Computed values

BaCaRu2O6 (Pmn2_1), at 2.5 GPa by PBEsol+DMFT => maximum long-time d-shell magnetic moment in the paramagnetic phase 1.153 μB, maximum equal-time d-shell moment 1.834 μB, quasiparticle mass enhancement factor m*/mb 2.381